When CaNiCu2 [R3m] is calculated with PET-OMat-S (machine-learned potential) (remark: without LO-TO splitting), the highest zone-center phonon frequency is 257 cm⁻¹.
We ran GGA-PBEsol on MgTe4Zn3 [#156] (remark: without LO-TO splitting) and found that its highest zone-center phonon frequency is 281 cm⁻¹.